Cu2Sr2O5 (Ima2) by r2SCAN meta-GGA => copper 3d occupation number per atom 9.0, occupied Cu 3d band center relative to the Fermi level -3.17 eV, oxygen 2p occupation number per atom 5.1, occupied O 2p band center relative to the Fermi level -2.51 eV